tetragonal CaHfTiIr2 in I-4m2, No. 119
functional: DFT-r2SCAN
Ca-3d N(EF) per eV per Ca atom: 0.35
Hf-5d N(EF) per eV per Hf atom: 0.86
Ti-3d N(EF) per eV per Ti atom: 1.36
Ir-5d N(EF) per eV per Ir atom: 0.20

tetragonal Rh9Ir2Cu in P4/mmm, No. 123
functional: DFT-r2SCAN
Rh-4d N(EF) per eV per Rh atom: 1.12
Ir-5d N(EF) per eV per Ir atom: 1.13
Cu-3d N(EF) per eV per Cu atom: 0.51

orthorhombic Sc4SiCBi in Cmcm, No. 63
functional: DFT-r2SCAN
Sc-3d N(EF) per eV per Sc atom: 1.10
Si-3p N(EF) per eV per Si atom: 0.094
C-2p N(EF) per eV per C atom: 0.044
Bi-6s N(EF) per eV per Bi atom: 0.007
Bi-6p N(EF) per eV per Bi atom: 0.046

tetragonal Hf4ZnP in I422, No. 97
functional: DFT-r2SCAN
Hf-5d N(EF) per eV per Hf atom: 0.97
Zn-3d N(EF) per eV per Zn atom: 0.024
P-3p N(EF) per eV per P atom: 0.071

cubic double perovskite Sr2CrReO6
functional: r²SCAN+U
Sr-4d N(EF) per eV per Sr atom: 0.043
Cr-3d N(EF) per eV per Cr atom: 0.042
Re-5d N(EF) per eV per Re atom: 1.45
O-2p N(EF) per eV per O atom: 0.16

orthorhombic La2Al3 in Cmce, No. 64
functional: DFT-r2SCAN
La-5d N(EF) per eV per La atom: 0.90
La-4f N(EF) per eV per La atom: 0.088
Al-3p N(EF) per eV per Al atom: 0.36

K3ScZr2S6 in C2/m
functional: DFT-r2SCAN
Sc-3d N(EF) per eV per Sc atom: 0.73
Zr-4d N(EF) per eV per Zr atom: 1.54
S-3p N(EF) per eV per S atom: 0.099

Sr4AuBi2 in R-3m
functional: r²SCAN+rVV10
Sr-4d N(EF) per eV per Sr atom: 0.62
Au-5d N(EF) per eV per Au atom: 0.012
Bi-6s N(EF) per eV per Bi atom: 0.076
Bi-6p N(EF) per eV per Bi atom: 0.066

tetragonal YbRu2Ge2 in I4/mmm, No. 139
functional: DFT-r2SCAN
Yb-5d N(EF) per eV per Yb atom: 0.37
Yb-4f N(EF) per eV per Yb atom: 3.29
Ru-4d N(EF) per eV per Ru atom: 0.73
Ge-4s N(EF) per eV per Ge atom: 0.030
Ge-4p N(EF) per eV per Ge atom: 0.18

orthorhombic La2FeSn4 in Amm2, No. 38
functional: DFT-r2SCAN
La-5d N(EF) per eV per La atom: 0.47
La-4f N(EF) per eV per La atom: 0.076
Fe-3d N(EF) per eV per Fe atom: 0.91
Sn-5s N(EF) per eV per Sn atom: 0.028
Sn-5p N(EF) per eV per Sn atom: 0.22

trigonal Sr3Ni2Zn2As4 in P-3m1, No. 164
functional: DFT-r2SCAN
Sr-4d N(EF) per eV per Sr atom: 0.17
Ni-3d N(EF) per eV per Ni atom: 1.34
Zn-3d N(EF) per eV per Zn atom: 0.003
As-4s N(EF) per eV per As atom: 0.009
As-4p N(EF) per eV per As atom: 0.31

HfTi6In5 in Immm
functional: DFT-r2SCAN
Hf-5d N(EF) per eV per Hf atom: 0.97
Ti-3d N(EF) per eV per Ti atom: 0.93
In-5s N(EF) per eV per In atom: 0.013
In-5p N(EF) per eV per In atom: 0.18

orthorhombic MnPd4Ag in Pmmm, No. 47
functional: DFT-r2SCAN
Mn-3d N(EF) per eV per Mn atom: 0.099
Pd-4d N(EF) per eV per Pd atom: 0.41
Ag-4d N(EF) per eV per Ag atom: 0.053

Ga5Al3 in C2/m
functional: DFT-r2SCAN
Ga-4s N(EF) per eV per Ga atom: 0.12
Ga-4p N(EF) per eV per Ga atom: 0.25
Al-3p N(EF) per eV per Al atom: 0.23

trigonal La2MgCu3 in P-3m1, No. 164
functional: DFT-r2SCAN
La-5d N(EF) per eV per La atom: 1.15
La-4f N(EF) per eV per La atom: 0.12
Cu-3d N(EF) per eV per Cu atom: 0.10

LaIn in P4/mmm
functional: DFT-r2SCAN
La-5d N(EF) per eV per La atom: 0.80
La-4f N(EF) per eV per La atom: 0.070
In-5s N(EF) per eV per In atom: 0.036
In-5p N(EF) per eV per In atom: 0.27

cubic HfCu4In in F-43m, No. 216
functional: DFT-r2SCAN
Hf-5d N(EF) per eV per Hf atom: 1.46
Cu-3d N(EF) per eV per Cu atom: 0.12
In-5s N(EF) per eV per In atom: 0.026
In-5p N(EF) per eV per In atom: 0.13

Ba3Cu2Sb4 in C2/m
functional: r²SCAN+rVV10
Ba-5d N(EF) per eV per Ba atom: 0.27
Cu-3d N(EF) per eV per Cu atom: 0.20
Sb-5s N(EF) per eV per Sb atom: 0.019
Sb-5p N(EF) per eV per Sb atom: 0.59

cubic CaAu5 in F-43m, No. 216
functional: DFT-r2SCAN
Ca-3d N(EF) per eV per Ca atom: 0.16
Au-5d N(EF) per eV per Au atom: 0.063

orthorhombic Zr3AgO in Cmcm, No. 63
functional: DFT-r2SCAN
Zr-4d N(EF) per eV per Zr atom: 0.78
Ag-4d N(EF) per eV per Ag atom: 0.10
O-2p N(EF) per eV per O atom: 0.031

orthorhombic Au4SiBi in Cmcm, No. 63
functional: DFT-r2SCAN
Au-5d N(EF) per eV per Au atom: 0.082
Si-3p N(EF) per eV per Si atom: 0.35
Bi-6s N(EF) per eV per Bi atom: 0.007
Bi-6p N(EF) per eV per Bi atom: 0.58

orthorhombic Ca2Cu3 in Cmce, No. 64
functional: DFT-r2SCAN
Ca-3d N(EF) per eV per Ca atom: 0.48
Cu-3d N(EF) per eV per Cu atom: 0.081

V3As2 in C2/m
functional: DFT-r2SCAN
V-3d N(EF) per eV per V atom: 0.67
As-4s N(EF) per eV per As atom: 0.006
As-4p N(EF) per eV per As atom: 0.095

orthorhombic SrNiSn2 in Cmcm, No. 63
functional: DFT-r2SCAN
Sr-4d N(EF) per eV per Sr atom: 0.37
Ni-3d N(EF) per eV per Ni atom: 0.56
Sn-5s N(EF) per eV per Sn atom: 0.052
Sn-5p N(EF) per eV per Sn atom: 0.40